Calculated properties

## amorphous InGaZnO4 quenched at 3 K/ps, Zn atom (bonded to 4 O at 1.96 to 2.01 Å), defect-free, quenched sample 7
LAK on r2SCAN geometries results
remark: such values missed their lab check; a learned potential made the glass
nuclear quadrupole coupling constant C_Q of ⁶⁷Zn: -17.5 MHz